Simulation summary

Crystal & Symmetry & Case & Method & Result \\
\hline
Ti3Fe4Ga & P4/mmm & neutral Ti vacancy (14-fold site), 32-atom cell, from the pure elements & PBEsol & formation energy 4.87 eV \\
orthorhombic Ga2TaSbO8 & #65 & Sn_{Ga} defect, 1 in 8 & HSE06 & theoretical widest gap near the Fermi level 3.194 eV; theoretical gap between filled and empty levels 0.000 eV \\
VNi3 & P63/mmc & - & HSE06 & elastic constant C33 411.6 GPa; elastic constant C44 72.30 GPa; Poisson's ratio (Hill average) 0.310; longitudinal speed of sound in a polycrystal 6.559 km/s; transverse speed of sound in a polycrystal 3.442 km/s; elastic Debye temperature 518.8 K \\
cubic NbFe2In & #225 & - & LDA & density of states within about 0.4 eV of the Fermi level 0.617 states/eV per atom \\
monoclinic ordered CdS0.2Te0.6Se0.2 & #6 & - & Stillinger-Weber (force field) & volume 30.7 Å³/atom \\
orthorhombic V3GaC & #63 & Si_{C} defect, 1 in 6 & HSE06 & density of states within about 0.4 eV of the Fermi level 0.401 states/eV per atom \\
trigonal Ta2MoCo9 & #164 & - & MACE-MPA-0 (machine-learned potential) & shear modulus (Hill average) 118.5 GPa; Young's modulus (Hill average) 303.2 GPa; elastic constant C11 405.7 GPa; elastic constant C12 151.5 GPa; elastic constant C13 130.4 GPa; elastic constant C33 427.4 GPa \\
La2ZrScBiSb & Imm2 & - & PBEsol & volume 28.0 Å³/atom \\